Within r2SCAN+rVV10, a shorted capacitor of polar (Pca21) HfO2 (001) between Mo(110) electrodes (8 cation planes thick, bcc Mo strained to fit the film, abrupt single-domain model, polarization counted from cubic fluorite, with 1 O added for each outermost cation at its top interface, polarized away from the top interface) (remark: the same calculation in HSE06 missed its lab check) is found to have an electron Schottky barrier height with polarization pointing away from the interface of 2.33 eV, a Φ$_{n}$ (P pointing toward the interface) of 2.31 eV, an E$_{F}$ − E$_{V}$ at the interface that the polarisation points away from of 2.63 eV and a p-type Schottky barrier with polarisation pointing towards the interface of 2.64 eV.

Within TASK on r2SCAN+rVV10 geometries, ferroelectric orthorhombic (Pca2_1) Hf$_{0.5}$Zr$_{0.5}$O$_{2}$(001) sandwiched between short-circuited Si-terminated CoSi$_{2}$(001) electrodes (8 cation planes thick, ordered alloy, fluorite-type CoSi2 strained to fit the film, abrupt single-domain model, polarization counted from cubic fluorite, with 1/2 N added for each outermost cation at its top interface, polarized away from the top interface) (remark: the same calculation in HSE06 missed its lab check; the electrode is strained by up to 5.1%) is found to have an electron Schottky barrier height with polarization pointing away from the interface of 1.44 eV, a Φ$_{n}$ (P pointing toward the interface) of 1.90 eV, an E$_{F}$ − E$_{V}$ at the interface that the polarisation points away from of 3.87 eV and a p-type Schottky barrier with polarisation pointing towards the interface of 3.41 eV.